Computed values

1. RaHfO3 [Pm-3m], neutral Ra-on-Hf antisite, 35-atom cell: rMS-RPBEl net spin moment of the cell 1.998 μB, largest spin moment on one atom 0.307 μB
2. AgPt$_2$B [No. 11], Pb$_{Ag}$, site fraction 1/8: BLYP density of states within about 0.4 eV of the Fermi level 0.291 states/eV per atom
3. TlCaBr$_3$ [No. 11]: r²SCAN+rVV10 mean spacing of the layers 6.579 Å
4. HgCd$_3$SeS$_3$ [No. 38]: DFT-PBEsol shear modulus (Hill average) 16.38 GPa, Young's modulus (Hill average) 44.96 GPa, highest zone-centre vibration of the computed cell 285.4 cm⁻¹, energy of mixing from Cd3HgS4 and Cd3HgSe4 in the Amm2 structure 1.500 meV/atom, Poisson's ratio (Hill average) 0.372, longitudinal speed of sound in a polycrystal 3.745 km/s
5. ReGe$_5$N$_6$O$_3$ [No. 1], middle dopant pair: PBE0 (remark: doubtful) computed widest gap near the Fermi level 2.485 eV
6. Pb$_4$S$_3$Te [No. 38], V$_{Te}^{0}$, 32-atom supercell: DFT-HSE06 computed widest gap near the Fermi level 0.256 eV, computed gap between filled and empty levels 0.256 eV
7. NbTaN$_2$ [No. 189]: DFT-PBEsol density of states within about 0.4 eV of the Fermi level 0.116 states/eV per atom
8. LaP2 [Cc]: DFT-HSE06 computed widest gap near the Fermi level 1.020 eV, computed gap between filled and empty levels 1.020 eV
9. K2MnF6 [Fm-3m]: RS-DDH computed widest gap near the Fermi level 8.369 eV, computed gap between filled and empty levels 8.369 eV, largest spin moment on one atom 2.704 μB
10. AlAg$_5$ [No. 123], Al$_{i}^{0}$, 24-atom supercell: DFT-PBEsol density of states within about 0.4 eV of the Fermi level 0.241 states/eV per atom
11. Pt$_2$TaMg (110) [No. 123], 12.1 Å thick film: rev-vdW-DF2 (remark: doubtful: it includes the strain energy of another functional's geometry) surface energy 2.1 J/m²
12. Ga$_2$Pd$_2$YBa [No. 164]: r²SCAN+SOC (remark: doubtful: it includes the strain energy of another functional's geometry) formation energy -0.8 eV per atom
13. CuTa$_2$O$_6$ (copper(II) tantalate) [No. 44], Au$_{Cu}$, site fraction 1/4: r²SCAN+rVV10 net spin moment of the cell 2 μB, largest spin moment on one atom 0.649 μB
14. Pd$_4$MgBa$_2$Sb$_3$ [No. 115], C$_{i}^{0}$, relative to the pure elements, supercell of 30 atoms: DFT-PBEsol formation energy 2.9 eV
15. Zr$_3$Sc$_2$C$_4$ (110) [No. 12], 12.5 Å thick film: r²SCAN+SOC computed band gap 0.0 eV
16. Ni$_5$Co$_2$Fe [No. 65]: DFT-r2SCAN formation energy 0.0 eV per atom
17. Zn$_4$CdMgTe$_6$ [No. 156], Hg$_{Zn}$ (site 4 of 4), site fraction 1/12: DFT-PBEsol computed widest gap near the Fermi level 0.831 eV, computed gap between filled and empty levels 0.831 eV
18. Zr$_9$Hf$_3$O$_4$ [No. 155]: DFT-PBEsol density of states within about 0.4 eV of the Fermi level 0.599 states/eV per atom
19. AgCuMgI$_4$ [No. 82]: DFT-r2SCAN formation energy -0.8 eV per atom
20. La4Ni3O8 [I4/mmm], Ti substituting for Ni (site 1 of 2), 1 in 6: DFT-PBEsol density of states within about 0.4 eV of the Fermi level 0.189 states/eV per atom, spin polarisation near the Fermi level -14.86 %, net spin moment of the cell 2.143 μB, largest spin moment on one atom 0.910 μB
21. Al$_3$CuAg$_3$ [No. 107]: DFT-HSE06 (remark: doubtful: it includes the strain energy of another functional's geometry) formation energy 0.0 eV per atom
22. ReW$_4$S$_9$Te [No. 8]: rVV10 density of states within about 0.4 eV of the Fermi level 0.349 states/eV per atom, spin polarisation near the Fermi level 9.30 %, largest spin moment on one atom 0.472 μB
23. LiFeAl2O6 [C2/m], (010) surface, 16.8 Å film: DFT-HSE06 (remark: not the ground state) surface energy 1.4 J/m²
24. ZnPd$_4$Sc$_5$ [No. 123], V$_{Pd}^{0}$ (site 2 of 2), 40-atom supercell: DFT (LDA) density of states within about 0.4 eV of the Fermi level 0.827 states/eV per atom